First-principles data

r2SCAN predicts that neutral antisite Ti on the Ir sublattice in A15 IrTi3 (32 atoms/cell) (remark: doubtful: the average over energy may be far from the value at the Fermi level itself, and can even change the other way) has a density of states within about 0.4 eV of the Fermi level of 1.259 states/eV per atom.

optB88-vdW gives AgAl3 [Cmmm] a density of states within about 0.4 eV of the Fermi level of 0.352 states/eV per atom.

PBE predicts that neutral antisite Ge on the Si sublattice (next to 3 C and 1 Ge) in Si3CGe2 [P3m1] (24 atoms/cell) has a density of states within about 0.4 eV of the Fermi level of 0.123 states/eV per atom.

r2SCAN predicts that GaIn2H9 [P-3m1] has a density of states within about 0.4 eV of the Fermi level of 0.100 states/eV per atom.

rSCAN gives TiZr2HfN4 [Pmm2] a density of states within about 0.4 eV of the Fermi level of 0.366 states/eV per atom.

GFN1-xTB (tight binding) predicts that a P-on-Se substitution (next to 3 W) in WNbSe4 [P-6m2] (1-in-16 replacement) has a density of states within about 0.4 eV of the Fermi level of 0.744 states/eV per atom.

MS2 predicts that PbFe3Hf3Ge2 [P-62m] has a density of states within about 0.4 eV of the Fermi level of 0.563 states/eV per atom.

PBEsol predicts that Mo4BCP2 [P-3m1] has a density of states within about 0.4 eV of the Fermi level of 0.671 states/eV per atom.

PBE predicts that a neutral N vacancy defect (4-fold site) in Mo4YN5 [P4/mmm] (30 atoms/cell) has a density of states within about 0.4 eV of the Fermi level of 0.626 states/eV per atom.

PBEsol gives a Sb-on-Ir substitution in rutile-type IrO2 (doped with 12.5% antimony) a density of states within about 0.4 eV of the Fermi level of 0.420 states/eV per atom.

PBE predicts that AlNiFeRu [F-43m] has a density of states within about 0.4 eV of the Fermi level of 0.709 states/eV per atom and a largest spin moment on one atom of 2.972 μB.

r2SCAN gives Zr2HfN3 [P-3m1] a density of states within about 0.4 eV of the Fermi level of 0.299 states/eV per atom.

PBE predicts that a Ca-on-Ba substitution in ordered Ba0.5Sr0.5Bi3 [P4/mmm] (1-in-4 replacement) has a density of states within about 0.4 eV of the Fermi level of 0.523 states/eV per atom.

r2SCAN gives O substituting for N in rock-salt TiN [Fm-3m] (1 in 16) a density of states within about 0.4 eV of the Fermi level of 0.399 states/eV per atom.

PBE gives BiLi5 [R32] a density of states within about 0.4 eV of the Fermi level of 0.395 states/eV per atom.

PBE gives TaNb [R-3m] a density of states within about 0.4 eV of the Fermi level of 1.299 states/eV per atom.